Au₃Cd₂AsO₆ (C2/m) was studied in DFT-PBEsol, where its volume equals 14.0 Å3/atom.
Tl3WO3F3 (R3) (at 8 GPa) was studied in DFT-PBEsol, where its volume equals 15.6 Å3/atom.